First-principles data

compound; symmetry; method; result
AgNd3GeSe7; P6_3; at 0 K, r2SCAN; "largest clamped Pockels coefficient r 0.67 pm/V; clamped n³r over the permittivity along the field in the best direction 0.99 pm/V; largest clamped n³r 15.9 pm/V"
BaSr3Sn4O12; Pm; at 0 K, r2SCAN; "largest clamped Pockels coefficient r 0.48 pm/V; clamped n³r over the permittivity along the field in the best direction 0.21 pm/V; largest clamped n³r 4.0 pm/V"
zinc blende aluminium arsenide; F-43m; at 0 K, r2SCAN; "largest clamped Pockels coefficient r 1.11 pm/V; largest clamped n³r over the permittivity along the field 2.55 pm/V; clamped n³r in the best direction 26.0 pm/V"
chalcopyrite lithium aluminum ditelluride; -; at 0 K, r2SCAN+rVV10; "largest clamped Pockels coefficient r 2.50 pm/V; largest clamped n³r 33.1 pm/V; clamped n³r over the permittivity along the field in the best direction 4.35 pm/V"